DFT results

We ran HSE06 hybrid DFT on N_O near the a-HfO2/a-InGa3Zn2O8 interface (2.3 Å from interface 1 in a-InGa3Zn2O8, coordinated by 2 Ga and 1 In) (remark: one site in one model; shallow levels aren't counted; includes a wider rearrangement of the stack; a more oxidized form may be more stable; its depth differs with its charge) and found that its stable defect charge at E_F − E_V = 0, with E_V that of a-InGa3Zn2O8 is 5 e and its q(E_F = E_CBM), a-InGa3Zn2O8 is -1 e.
When W_Ga near the a-Al2O3/a-InGa3Zn2O8 interface (d_int = 6.4 Å (in a-InGa3Zn2O8, from interface #1)) is calculated with TASK (remark: one site in one model; shallow levels aren't counted; includes a wider rearrangement of the stack), the stable defect charge at E_F − E_V = 0, with E_V that of a-InGa3Zn2O8 is 3 e and the q(E_F = E_CBM), a-InGa3Zn2O8 is 2 e.